DFT results

CuNiMnO4 (Imma)
functional: r2SCAN+U, with HSE06's ε∞
ω_max(Γ) with LO–TO splitting: 710 1/cm
static birefringence: 1.53

LaGe (lanthanum monogermanide) (Cmcm)
functional: r2SCAN, harmonic
maximum phonon frequency (r2SCAN): 183 1/cm
ω_min at cell-doubling q-points (r2SCAN, negative if imaginary): 41 1/cm
r2SCAN first phonon gap ω_top/ω_bottom (no gap = 1): 1
RMS displacement of Ge along one axis at 0 K (r2SCAN): 0.0448 Å
centroid of the Ge-projected phonon DOS calculated with r2SCAN: 131 1/cm
germanium mean force constant ⟨F⟩ calculated with r2SCAN: 78 N/m

GaAl2P3 (Cc)
functional: DD-RSH-CAM with spin-orbit coupling
theoretical bandgap energy: 2.41 eV

Mg3Cu4Al2 (C2/m)
functional: r2SCAN meta-GGA
volume: 14.9 Å³ per atom

delafossite YCuO2 (R-3m)
functional: a fit to the RPA's screening (on r2SCAN's bands)
screening parameter: 1.33 Å⁻¹

(11-1) Cu2B2SeS3 surface (C2)
functional: r2SCAN meta-GGA
surface energy σ: 0.32 J m⁻²

(001) MgHg4Te5 surface (I-4m2)
functional: r2SCAN+rVV10
surface energy σ: 0.24 J m⁻²

Ag2BeGeSe4 (I-4)
functional: r2SCANh
remark: without LO-TO splitting
highest Γ-point phonon frequency: 467 1/cm

Mn2Fe3Ga3 (Pmmm)
functional: r2SCAN meta-GGA
total magnetic moment per atom: 1.69 μB per atom

InHf4N3 (P-6m2)
functional: r2SCAN meta-GGA
B0: 195 GPa

HgZnS2 (R3m)
functional: perturbation theory (r2SCAN)
ε∞ used in AMSET: 7.2

Ba7In3O2 (I4/mmm), wavelength: 555, thickness: 200
functional: r2SCAN+rVV10
lowest plasma energy Ep over electric-field directions: 0.42 eV
ratio of the second-largest to the largest principal plasma energy: 1
reflectivity at 555 nm: 36 %
−ε′/ε″ (555 nm): 0.00
L*: 65.7
redness (a*): -4

ScTaGe (P4/nmm)
functional: r2SCAN+rVV10
B0: 130 GPa

(201) La5Au2 surface (C2/c)
functional: r2SCAN meta-GGA
remark: perhaps lowered by a distortion
surface energy σ: 0.88 J m⁻²

In3GaP4 (P-43m)
functional: r2SCAN+rVV10
B0: 75 GPa

Nb4InC2 (Cmcm)
functional: isotropic Eliashberg theory in r2SCAN
superconducting Tc within the isotropic approximation to Eliashberg theory: 2.4 K